DFT results

| Crystal | Space group | Case | experiment | Functional | Remark | Result |
|---|---|---|---|---|---|---|
| monoclinic Pb₅S₃Te₂ | C2/m, #12 | - | - | optB88-vdW | - | energy of formation -0.60 eV/atom |
| monoclinic Mg₂HfTiN₄ | P2/m, #10 | - | - | DFT-LDA | - | hole mass (harmonic mean over directions) 0.422 m_e |
| tetragonal Co₂MnAl | P4/mmm, #123 | - | - | SevenNet-0 (machine-learned potential) | - | bulk modulus 190 GPa |
| tetragonal ZrCuGe₂ | P4/nmm, #129 | - | - | HSE | - | lowest optical phonon at the zone centre (negative if imaginary) 97.78 cm⁻¹ |
| Ag2InGaO4 | P-6m2 | - | - | PBEsol+D3(BJ) | doubtful: it includes the strain energy of another functional's geometry | energy of formation -1.15 eV/atom |
| monoclinic Ca₂Ti₂SnSiO₁₀ | C2, #5 | (010)-plane biaxial strain: +1.5% | - | GGA-PBEsol | without LO-TO splitting | top optical phonon 902 cm-1 |
| monoclinic Sr₂Zr₃O₈ | C2/m, #12 | - | - | MACE-MPA-0 (machine-learned potential) | - | volume 15.9 Å³/atom |
| WPt3 | P4/mmm | - | - | r²SCAN | - | elastic Debye temperature 301.0 K |
| AuAgO2 | Pmna | - | - | HSE | - | calculated smallest direct gap 2.068 eV |
| monoclinic TeSe₂ | C2, #5 | - | - | HSE06+D3(BJ) | - | calculated smallest direct gap 1.296 eV |
| ThCr2Si2-type LaCo₂P₂ | - | at 6 gigapascals | LaCo2P2 (tetragonal, I4/mmm) at ambient pressure: saturation moment per atom = 0.156 μB (magnetic measurement) | r²SCAN | - | net moment 0.26 μB/atom |
| orthorhombic NbCu | Cmcm, #63 | - | - | MACE-MPA-0 (machine-learned potential) | - | energy of formation 0.05 eV/atom |